With LDA, we obtain for VMoW2Te8 in P3m1 (remark: doubtful: the smearing may have much effect on the result) a net spin moment of 0.05 μB/atom.